We ran r2SCAN+rVV10 on a Ti atom (bonded to 4 Br) of gaseous titanium tetrabromide (TiBr4) (isolated molecule) and found that its bond length Ti-Br is 2.32 Å.